{"formula": "tetragonal SrWO4 (001) deposited on orthorhombic Sb2Se3 (100)", "xc": "r2SCAN+rVV10", "work of separation [J/m²]": 0.270, "shortest distance across [Å]": 2.83, "interface dipole [eV]": 0.179}
{"formula": "hexagonal Nb2AlC (0001) deposited on cubic Pd (111)", "xc": "r2SCAN+rVV10", "work of separation [J/m²]": 5.43, "shortest distance across [Å]": 2.47, "contact potential [eV]": -0.537}
{"formula": "hexagonal Mg (10-11) deposited on cubic Cu (100), fit 4", "xc": "r2SCAN+rVV10", "work of separation [J/m²]": 2.46, "shortest distance across [Å]": 2.51, "contact potential [eV]": -0.802}
{"formula": "tetragonal CuAl2 (101) deposited on tetragonal AlGaAs2 (100) [zincblende (110)]", "xc": "r2SCAN+rVV10", "remark": "this method failed a lab check: work of separation", "work of separation [J/m²]": 1.34}
{"formula": "cubic LiI (100) deposited on cubic BaSnO3 (100)", "xc": "r2SCAN+rVV10", "work of separation [J/m²]": 1.12, "shortest distance across [Å]": 2.19, "interface dipole [eV]": 1.21}
{"formula": "trigonal MgCl2 (0001) deposited on cubic Ge (111)", "xc": "r2SCAN+rVV10", "work of separation [J/m²]": 0.242, "shortest distance across [Å]": 3.60, "interface dipole [eV]": -0.570}
{"formula": "trigonal TiTe2 (0001) deposited on orthorhombic CaAg (001)", "xc": "r2SCAN+rVV10", "work of separation [J/m²]": 1.22, "shortest distance across [Å]": 2.78, "contact potential [eV]": 1.84}
{"formula": "tetragonal MgTa2O6 (101) deposited on monoclinic InTaO4 (010)", "xc": "r2SCAN+rVV10", "work of separation [J/m²]": 1.12, "shortest distance across [Å]": 1.99, "interface dipole [eV]": -0.543}
{"formula": "orthorhombic Cu2ZnSiS4 (010) deposited on monoclinic Bi2Se3O10 (110)", "xc": "r2SCAN+rVV10", "work of separation [J/m²]": 0.231, "shortest distance across [Å]": 2.10, "interface dipole [eV]": 0.822}
{"formula": "orthorhombic W2C (111) deposited on cubic FeNi3 (100)", "xc": "r2SCAN+rVV10", "work of separation [J/m²]": 4.54, "shortest distance across [Å]": 2.19, "contact potential [eV]": -0.399}
{"formula": "C2/c LaNbO4(22-1) on Pnma TlF3(101)", "xc": "r2SCAN+rVV10", "work of separation [J/m²]": 1.52, "shortest distance across [Å]": 2.10, "interface dipole [eV]": -0.520}
{"formula": "cubic Al (100) deposited on rhombohedral Ni3Se2 (10-11)", "xc": "r2SCAN+rVV10", "work of separation [J/m²]": 1.63, "shortest distance across [Å]": 2.32, "contact potential [eV]": -0.271}
{"formula": "Ag (111) on a Ca-terminated CaSnO3 (010) substrate", "xc": "r2SCAN+rVV10", "remark": "this method failed a lab check: a work of adhesion's change between two substrates", "work of separation [J/m²]": 0.750, "work of adhesion (at most twice the metal's surface energy) [J/m²]": 0.751, "contact angle [degrees]": 113}
{"formula": "cubic YP (100) deposited on trigonal IrGe4 (10-10)", "xc": "r2SCAN+rVV10", "work of separation [J/m²]": 1.43, "shortest distance across [Å]": 2.38, "contact potential [eV]": -0.643}
{"formula": "cubic SrO (100) deposited on cubic LaN (100)", "xc": "r2SCAN+rVV10", "work of separation [J/m²]": 1.55, "shortest distance across [Å]": 2.61, "interface dipole [eV]": -0.888}
{"formula": "tetragonal W5Si3 (110) deposited on cubic Ag (110)", "xc": "r2SCAN+rVV10", "work of separation [J/m²]": 2.59, "shortest distance across [Å]": 2.65, "contact potential [eV]": 0.367}
{"formula": "hexagonal Lu (0001) deposited on trigonal CaMg2Sb2 (0001)", "xc": "r2SCAN+rVV10", "remark": "this method failed a lab check: work of separation", "work of separation [J/m²]": 1.52}
{"formula": "P63/mmc Dy(0001) on P-3m1 SrMg2Sb2(0001), fit 2", "xc": "r2SCAN+rVV10", "remark": "this method failed a lab check: work of separation", "work of separation [J/m²]": 1.46}
{"formula": "F-43m CdSe(110) on Pnma GdAlO3(001)", "xc": "r2SCAN+rVV10", "work of separation [J/m²]": 0.657, "shortest distance across [Å]": 2.20, "interface dipole [eV]": 0.489}
{"formula": "tetragonal NaMgAs (001) deposited on tetragonal LaOCl (001)", "xc": "r2SCAN+rVV10", "work of separation [J/m²]": 0.231, "shortest distance across [Å]": 2.85, "interface dipole [eV]": -0.120}
{"formula": "Pnma ZrPtGe(001) on Im-3m V(110)", "xc": "r2SCAN+rVV10", "work of separation [J/m²]": 4.47, "shortest distance across [Å]": 2.40, "contact potential [eV]": -0.441}
{"formula": "tetragonal Hg2GeSe4 (001) deposited on orthorhombic BaTiO3 (100)", "xc": "r2SCAN+rVV10", "work of separation [J/m²]": 0.617, "shortest distance across [Å]": 2.26, "interface dipole [eV]": -0.390}
{"formula": "monoclinic Pt3Si (11-1) deposited on hexagonal WC (11-20)", "xc": "r2SCAN+rVV10", "work of separation [J/m²]": 4.79, "shortest distance across [Å]": 2.12, "contact potential [eV]": 0.401}
{"formula": "monoclinic Lu2Si2O7 (110) deposited on tetragonal GeO2 (100)", "xc": "r2SCAN+rVV10", "work of separation [J/m²]": 0.554, "shortest distance across [Å]": 1.92, "interface dipole [eV]": -0.346}
{"formula": "hexagonal YCu5 (10-10) deposited on orthorhombic TaNi3 (001)", "xc": "r2SCAN+rVV10", "work of separation [J/m²]": 3.80, "shortest distance across [Å]": 2.40, "contact potential [eV]": -1.55}
{"formula": "hexagonal YB2 (10-11) deposited on cubic TiC (100)", "xc": "r2SCAN+rVV10", "work of separation [J/m²]": 2.64, "shortest distance across [Å]": 1.66, "contact potential [eV]": -1.30}
{"formula": "tetragonal AlInAs2 (112) [zincblende (110)] deposited on cubic Sc2O3 (110)", "xc": "r2SCAN+rVV10", "work of separation [J/m²]": 0.770, "shortest distance across [Å]": 1.75, "interface dipole [eV]": 1.84}
{"formula": "R-3c Ti2O3(01-12) on Cm AlGa3N4(010) [wurtzite (11-20)]", "xc": "r2SCAN+rVV10", "remark": "this method failed a lab check: work of separation", "work of separation [J/m²]": 2.55}
{"formula": "cubic Al (111) deposited on rhombohedral Bi2Te2S (0001)", "xc": "r2SCAN+rVV10", "remark": "this method failed a lab check: work of separation", "work of separation [J/m²]": 0.439}
{"formula": "cubic AuZn (110) deposited on hexagonal Pt2Ge (10-10)", "xc": "r2SCAN+rVV10", "work of separation [J/m²]": 2.76, "shortest distance across [Å]": 2.51, "contact potential [eV]": -0.276}
{"formula": "cubic FeNi3 (111) deposited on hexagonal V2AlC (0001)", "xc": "r2SCAN+rVV10", "work of separation [J/m²]": 5.13, "shortest distance across [Å]": 2.30, "contact potential [eV]": 0.221}
{"formula": "monoclinic Ta2O5 (111) deposited on hexagonal MgTe (10-10)", "xc": "r2SCAN+rVV10", "work of separation [J/m²]": 0.848, "shortest distance across [Å]": 1.98, "interface dipole [eV]": -0.758}